Simulation summary

With r2SCAN, we obtain for Ta5H3 (P1) a formation energy of -0.19 eV/atom.
Calculations on LuRhO3 (Pnma) with r2SCAN yield a shear modulus of 77 GPa and a Young's modulus of 206 GPa.
With r²SCAN+rVV10, we obtain for Cs2Pd2Sb (R-3m, no. 166) (remark: the magnetic order is undecided) a net magnetic moment of 0.08 μB/atom.
Calculations on BaC4O4 (I4/mcm, no. 140) with HSE06 yield a calculated least direct gap of 4.25 eV.